GaZn8Au4 (Pmm2, orthorhombic) by DFT-r2SCAN => Bader partial charge averaged over Au sites -0.64 e, Bader partial charge averaged over Zn sites 0.29 e, Bader partial charge averaged over Ga sites 0.29 e
AlTi2Sb3 (P-4m2, tetragonal) by DFT-r2SCAN => Bader partial charge averaged over Ti sites 1.22 e, Bader partial charge averaged over Al sites 0.82 e, Bader partial charge averaged over Sb sites -1.08 e
Rb5Sb2Br2 (Cmce, orthorhombic) by r2SCAN+rVV10 => Bader partial charge averaged over Rb sites 0.77 e, Bader partial charge averaged over Sb sites -1.07 e, Bader partial charge averaged over Br sites -0.86 e
LaCo2Cu (R3m) by DFT-r2SCAN => Bader partial charge averaged over La sites 1.43 e, Bader partial charge averaged over Co sites -0.43 e, Bader partial charge averaged over Cu sites -0.56 e
Ga2Zn7Ag3 (P2/m, monoclinic) by DFT-r2SCAN => Bader partial charge averaged over Ag sites -0.21 e, Bader partial charge averaged over Zn sites 0.10 e, Bader partial charge averaged over Ga sites -0.04 e
MnSrO2Cl (Cmcm, orthorhombic) by r2SCAN+U => Bader partial charge averaged over Sr sites 1.65 e, Bader partial charge averaged over Mn sites 1.72 e, Bader partial charge averaged over O sites -1.27 e, Bader partial charge averaged over Cl sites -0.83 e
SnGa2AgSr (Imm2, orthorhombic) by DFT-r2SCAN => Bader partial charge averaged over Sr sites 1.39 e, Bader partial charge averaged over Ag sites -0.47 e, Bader partial charge averaged over Ga sites -0.19 e, Bader partial charge averaged over Sn sites -0.54 e
CrFeNiO4 spinel (P4122, tetragonal) by r2SCAN+U => Bader partial charge averaged over Ni sites 1.33 e, Bader partial charge averaged over Fe sites 1.81 e, Bader partial charge averaged over Cr sites 1.88 e, Bader partial charge averaged over O sites -1.26 e
In2Rh3S2 (R-3m, rhombohedral) by DFT-r2SCAN => Bader partial charge averaged over Rh sites -0.19 e, Bader partial charge averaged over In sites 0.87 e, Bader partial charge averaged over S sites -0.59 e
TiNb6Mo3 (P21/m) by DFT-r2SCAN => Bader partial charge averaged over Ti sites 0.90 e, Bader partial charge averaged over Nb sites 0.18 e, Bader partial charge averaged over Mo sites -0.67 e
UCoBa2O6 (Fm-3m, cubic) by r2SCAN+U => Bader partial charge averaged over Ba sites 1.60 e, Bader partial charge averaged over Co sites 1.43 e, Bader partial charge averaged over U sites 2.89 e, Bader partial charge averaged over O sites -1.25 e
Rh5NbZr2 (Pbam, orthorhombic) by DFT-r2SCAN => Bader partial charge averaged over Zr sites 1.72 e, Bader partial charge averaged over Nb sites 1.38 e, Bader partial charge averaged over Rh sites -0.96 e
HfZr2TiO (P4/mmm) by DFT-r2SCAN => Bader partial charge averaged over Hf sites -0.38 e, Bader partial charge averaged over Zr sites 0.65 e, Bader partial charge averaged over Ti sites 0.60 e, Bader partial charge averaged over O sites -1.53 e
Ga2Fe2Sc2C (C2/m, monoclinic) by DFT-r2SCAN => Bader partial charge averaged over Sc sites 1.62 e, Bader partial charge averaged over Fe sites 0.06 e, Bader partial charge averaged over Ga sites -0.79 e, Bader partial charge averaged over C sites -1.77 e
Ca2RhIr4B4 (Fmmm) by DFT-r2SCAN => Bader partial charge averaged over Ca sites 1.43 e, Bader partial charge averaged over Rh sites -0.50 e, Bader partial charge averaged over Ir sites -0.63 e, Bader partial charge averaged over B sites 0.04 e
ScPd4Cu (C2/m) by DFT-r2SCAN => Bader partial charge averaged over Sc sites 1.65 e, Bader partial charge averaged over Pd sites -0.44 e, Bader partial charge averaged over Cu sites 0.10 e
Al2MnI8 (C2/m, monoclinic) by r2SCAN+U+rVV10 => Bader partial charge averaged over Mn sites 1.22 e, Bader partial charge averaged over Al sites 2.19 e, Bader partial charge averaged over I sites -0.70 e
MnSO4 (Pmn21, orthorhombic) by r2SCAN+U => Bader partial charge averaged over Mn sites 1.64 e, Bader partial charge averaged over S sites 4.09 e, Bader partial charge averaged over O sites -1.43 e
Mo2FeNi6 (C2/m) by DFT-r2SCAN => Bader partial charge averaged over Mo sites 0.62 e, Bader partial charge averaged over Fe sites 0.15 e, Bader partial charge averaged over Ni sites -0.23 e
KTlCdBr4 (P21/m) by r2SCAN+rVV10 => Bader partial charge averaged over K sites 0.85 e, Bader partial charge averaged over Tl sites 0.72 e, Bader partial charge averaged over Cd sites 0.98 e, Bader partial charge averaged over Br sites -0.64 e
Sn8Pd2Ni (P-1, triclinic) by DFT-r2SCAN => Bader partial charge averaged over Ni sites -0.56 e, Bader partial charge averaged over Pd sites -0.74 e, Bader partial charge averaged over Sn sites 0.26 e
AuPd8La3 (R3m, rhombohedral) by DFT-r2SCAN => Bader partial charge averaged over La sites 1.54 e, Bader partial charge averaged over Pd sites -0.50 e, Bader partial charge averaged over Au sites -0.58 e
YCeGeCl2 (P3m1, trigonal) by r2SCAN+rVV10 => Bader partial charge averaged over Ce sites 1.67 e, Bader partial charge averaged over Y sites 1.86 e, Bader partial charge averaged over Ge sites -1.94 e, Bader partial charge averaged over Cl sites -0.79 e
AlZnLaGe2 (P3m1, trigonal) by DFT-r2SCAN => Bader partial charge averaged over La sites 1.52 e, Bader partial charge averaged over Zn sites 0.22 e, Bader partial charge averaged over Al sites 1.70 e, Bader partial charge averaged over Ge sites -1.72 e